Calculated properties

Compound & Symmetry & Theory & Remark & Result \\
\hline
Li$_2$Sc$_2$Se$_3$Te & No. 5 & DFT-r2SCAN & doubtful & hole mass (harmonic mean over directions) 2.754 m_e \\
AgHI$_2$ & No. 140 & DFT (LDA) & doubtful & hole mass (harmonic mean over directions) 1.179 m_e \\
NaCaBi & No. 216 & DFT-PBEsol & - & hole mass (harmonic mean over directions) 1.597 m_e; shear modulus (Hill average) 15.46 GPa; Young's modulus (Hill average) 38.82 GPa; elastic constant C11 47.19 GPa; elastic constant C12 16.09 GPa \\
HgBeZn2S4 & R3m, no. 160 & DFT-r2SCAN & - & hole mass (harmonic mean over directions) 0.538 m_e \\
GaSb2BP4 & Pm & MGGAC & - & hole mass (harmonic mean over directions) 0.836 m_e \\
Hg$_3$MgS$_4$ & No. 215 & DFT (LDA) & doubtful: the gap is so narrow that the bands may be inverted & hole mass (harmonic mean over directions) 0.092 m_e \\
NaAg$_3$ZrSe$_4$ & No. 215 & DFT-PBEsol & - & hole mass (harmonic mean over directions) 0.604 m_e; shear modulus (Hill average) 10.26 GPa; Young's modulus (Hill average) 28.12 GPa; elastic constant C11 60.22 GPa; elastic constant C12 24.03 GPa \\
NaMg4SbBi2 & P4/mmm & DFT-r2SCAN & - & hole mass (harmonic mean over directions) 0.312 m_e \\